DFT results

When rhombohedral Ca2EuIrO6 [R-3, #148] is calculated with r2SCAN meta-GGA, the ħω_p is 1.12 eV, the root-mean-square Fermi velocity is 1.38 ×10⁵ m/s, the product of electrical resistivity ρ and carrier mean free path λ is 63.8 ×10⁻¹⁶ Ω m², the minimum plasma frequency is 1.02 eV, the plasma frequency along the direction where it is highest is 1.30 eV and the figure of merit ρλ along the optimal transport axis is 48.6 ×10⁻¹⁶ Ω m². We ran r2SCAN meta-GGA on tetragonal NaBiPd2F8 [I422, #97] and found that its electric field gradient V_zz at Na is 0.51 ×10²¹ V/m², its Na quadrupolar asymmetry parameter η_Q is 0.00, its magnitude of C_Q(Na) is 1.29 MHz, its frequency of the uppermost Na NQR line is 0.643 MHz, its electric field gradient V_zz at Bi is 7.29 ×10²¹ V/m² and its Bi quadrupolar asymmetry parameter η_Q is 0.00.